Simulation summary

Formula & Space group & Case & Theory & Remark & Result \\
\hline
Pt$_{2}$Sn$_{2}$TiSe$_{10}$ & #156 & point defect V$_\text{Sn}^{0}$ (site 1 of 2), 45-atom supercell, referenced to the pure elements & MACE-MPA-0 (machine-learned potential) & doubtful: it includes the strain energy of another functional's geometry & defect formation energy 2.30 eV \\
NbAlC$_{2}$ & #166 & (11$\bar{2}$0)-oriented surface, 9.3 Å slab & DFT (r2SCAN) & - & surface energy 2.81 J/m2 \\
NbW$_{2}$TiSe$_{8}$ & #187 & point defect Sb$_\text{W}$, 1/8 substitution & hybrid DFT (HSE06) & doubtful: it includes the strain energy of another functional's geometry & substitution energy 4.21 eV \\
cesium auride oxide & #194 & point defect V$_\text{Cs}^{0}$, 30-atom supercell, referenced to the pure elements & DFT (r2SCAN) & - & defect formation energy 2.37 eV \\
Al$_{4}$GaIn$_{3}$As$_{8}$ & #8 & point defect Ga$_\text{As}^{0}$ (site 2 of 8), 32-atom supercell, referenced to the pure elements & hybrid DFT (HSE06) & doubtful: it includes the strain energy of another functional's geometry & defect formation energy 2.78 eV \\
Sn$_{3}$Ge$_{4}$SeTe$_{6}$ & #8 & point defect Se$_\text{Te}^{0}$ (site 6 of 6), 42-atom supercell, referenced to the pure elements & vdW-DF-cx & doubtful: it includes the strain energy of another functional's geometry & defect formation energy -0.26 eV \\
LaSbP2 & Cm & - & DFT (r2SCAN) & - & lattice constant a 11.37 Å; lattice constant b 4.004 Å; lattice constant c 4.355 Å; β of the conventional cell 91.53 ° \\
Sc$_{4}$Y & #87 & (110)-oriented surface, 15.5 Å slab & hybrid DFT (HSE06) & - & calculated band gap 0.00 eV \\
CdPb$_{5}$Se$_{3}$Te$_{3}$ & #25 & point defect Al$_\text{Pb}$ (site 3 of 5), 1/10 substitution & DFT-PBEsol & - & substitution energy 0.23 eV \\
4Hb-TaSe2 & P63/mmc & Lu substituting for Ta (site 2 of 2), 1 in 12 & HSE06+D3(BJ) & - & density of states within about 0.4 eV of the Fermi level 0.410 states/eV per atom \\
LuSbI$_{6}$ & #5 & free-standing 2D crystal, layer count 1 & HSE06+D3 & - & mean distance to the nearest neighbour 2.990 Å; height between the outermost atoms 3.472 Å; lattice constant a 7.534 Å \\
CoIrMn$_{4}$Si$_{2}$ & #115 & point defect Fe$_\text{Ir}$, 1/4 substitution & DFT-PBEsol & - & substitution energy -0.09 eV \\
SnSi$_{11}$ & #6 & point defect B$_\text{Si}$ (site 6 of 11), 1/22 substitution & TPSS & doubtful: it includes the strain energy of another functional's geometry & substitution energy 0.87 eV \\
TiWTa$_{5}$C$_{7}$ & #160 & point defect Nb$_\text{Ta}$ (site 5 of 5), Nb doping level: 20% & HSEsol & - & density of states within about 0.4 eV of the Fermi level 0.274 states/eV per atom \\
Al$_{2}$La$_{3}$ & #127 & point defect Sr$_\text{La}$ (6-fold site), 1/18 substitution & SCAN+rVV10 & doubtful: it includes the strain energy of another functional's geometry & substitution energy 0.55 eV \\
In$_{6}$Au$_{12}$Pd & #148 & - & PET-OMAD-S (machine-learned potential) & without LO-TO splitting & top optical phonon 176 cm-1 \\